formula  case  method  remark  vertical electron affinity [eV]
gaseous CrO2(OH)(OtBu)  name: (tert-butoxo)(hydroxo)dioxochromium  B2GP-PLYP-D3(BJ)//ωB97X-D3(BJ)  not checked against measurements; the double hybrid and the other functionals disagree  0.44